Simulation summary

At the HSE level, the Al_{Zr}–F_{O} center in HZO (space group Pc, #7) (polar orthorhombic phase, Hf and Zr in alternate (001) planes, charge +1, spin 1/2, on the O site with 2 Hf and 1 Zr at a mean 2.11 Å, about C1 symmetry, nucleus: F with 2 Hf at 2.11 to 2.26 Å and 1 Al at 2.29 Å, part of the defect, 2.92 Å from the atom with the most spin) (remark: a lower, rearranged state exists) shows a spin density integrated over the atom's Voronoi cell of -0.002 electrons.
According to PBEsol on HSE06 geometries, the F_{O}–Sc_{Hf} center in hafnium dioxide (space group Pca2₁, #29) (charge +1, spin 1/2, on the O site with 3 Hf at a mean 2.10 Å, about C1 symmetry, nucleus: F with 1 Sc at 2.15 Å, 2 Hf at 2.24 to 2.26 Å and 1 O at 2.47 Å, part of the defect, 2.96 Å from the atom with the most spin) (remark: a lower, rearranged state exists; the electron may be partly the host's own) has a spin density integrated over the atom's Voronoi cell of 0.000 electrons.
At the HSE level, the Be_{Si}–Sc_{Si} center in 4H-silicon carbide (4H polytype, charge -2, spin 1/2, on the hexagonal site of Si and the quasi-cubic site of Si, about Cs symmetry, nucleus: Si with 4 C at 1.86 to 1.89 Å, 4.5 Å from the atom with the most spin, mean of 2 alike) shows a spin density integrated over the atom's Voronoi cell of 0.008 electrons, a s-projected spin magnetization within the atom's PAW sphere of 0.001 electrons, a spin-up minus spin-down p occupation in the atom's PAW sphere of 0.004 electrons and a Nd↑ − Nd↓ in the atom's PAW sphere of 0.001 electrons.
According to HSE, the Mg_{Al}–Si_{Al} center in α-aluminium oxide (space group R-3c, #167) (charge +1, spin 1/2, about C1 symmetry, nucleus: Si with 6 O at 1.76 to 1.89 Å, part of the defect, 5.56 Å from the atom with the most spin) has a spin density integrated over the atom's Voronoi cell of 0.000 electrons.
At the r²SCAN on HSE06 geometries level, Bi on Si's site next to a vacancy of Si in diamond cubic Si (space group Fd-3m) (charge -1, spin 1, about C3v symmetry, nucleus: Si with 3 Si at 2.34 to 2.36 Å, with the most spin, mean of 3 alike) shows a spin density integrated over the atom's Voronoi cell of 0.341 electrons.